Calculated properties

titanium copper phosphide TiCu3P2 [P21/c] / r2SCAN+rVV10 / ρ_calc: 6.07 g/cm^3 / decomposition energy (negative if stable): 38 meV atom⁻¹ / cohesive energy of the solid: 4.54 eV/atom / total DOS at the Fermi energy: 0.22 per eV per atom
YNi4PSe4 [P3] / r2SCAN+rVV10 / ρ_calc: 5.88 g/cm^3 / decomposition energy (negative if stable): 59 meV atom⁻¹ / cohesive energy of the solid: 4.65 eV/atom / total DOS at the Fermi energy: 0.47 per eV per atom
CoAu2Te5 [P-1] / r2SCAN+rVV10 / ρ_calc: 8.41 g/cm^3 / decomposition energy (negative if stable): 40 meV atom⁻¹ / cohesive energy of the solid: 3.22 eV/atom / total DOS at the Fermi energy: 0.25 per eV per atom
Ti6MnGe [P21/m] / DFT-r2SCAN / ρ_calc: 5.24 g/cm^3 / decomposition energy (negative if stable): 55 meV atom⁻¹ / cohesive energy of the solid: 4.63 eV/atom / total DOS at the Fermi energy: 0.92 per eV per atom
aluminum hafnium nitride Al2HfN3 [P63mc] / DFT-r2SCAN / ρ_calc: 6.84 g/cm^3 / decomposition energy (negative if stable): 298 meV atom⁻¹ / cohesive energy of the solid: 6.08 eV/atom / total DOS at the Fermi energy: 0.20 per eV per atom
LaAl4Si3 [P21/c] / DFT-r2SCAN / ρ_calc: 3.31 g/cm^3 / decomposition energy (negative if stable): 80 meV atom⁻¹ / cohesive energy of the solid: 4.24 eV/atom / total DOS at the Fermi energy: 0.30 per eV per atom
platinum tungsten selenide PtWSe3 [P21] / r2SCAN+rVV10 / ρ_calc: 9.16 g/cm^3 / decomposition energy (negative if stable): 198 meV atom⁻¹ / cohesive energy of the solid: 4.85 eV/atom / total DOS at the Fermi energy: 0.15 per eV per atom
iridium palladium germanide Ir2PdGe [P21/m] / DFT-r2SCAN / ρ_calc: 15.99 g/cm^3 / decomposition energy (negative if stable): 84 meV atom⁻¹ / cohesive energy of the solid: 5.75 eV/atom / total DOS at the Fermi energy: 0.52 per eV per atom
lead gold oxide PbAu2O5 [Pmn21] / r2SCAN+rVV10 / ρ_calc: 10.59 g/cm^3 / decomposition energy (negative if stable): 55 meV atom⁻¹ / cohesive energy of the solid: 3.62 eV/atom
KBaSbO4 [P4/nmm] / r2SCAN+rVV10 / ρ_calc: 5.49 g/cm^3 / decomposition energy (negative if stable): 33 meV atom⁻¹ / cohesive energy of the solid: 4.67 eV/atom
Cu-Al compound CuAl [C2/m] / DFT-r2SCAN / ρ_calc: 5.69 g/cm^3 / cohesive energy of the solid: 3.87 eV/atom / total DOS at the Fermi energy: 0.294 per eV per atom [experimental value: CuAl (body-centered orthorhombic): density = 5.13 g/cm³]
BC3N [R3m] / DFT-r2SCAN / ρ_calc: 2.19 g/cm^3 / decomposition energy (negative if stable): 4 meV atom⁻¹ / cohesive energy of the solid: 7.31 eV/atom / total DOS at the Fermi energy: 0.00 per eV per atom